Simulation summary

melt-quenched amorphous InGaZnO4 (quench rate 270 K/ps), In atom (bonded to 6 O at 2.11 to 2.36 Å), defect-free, quenched sample 7
functional: HSE06 on r2SCAN geometries
remark: such values missed their lab check, which had only other elements; a learned potential made the glass; the sign means little, as η is near 1
¹¹⁵In quadrupolar coupling constant C_Q: 151 MHz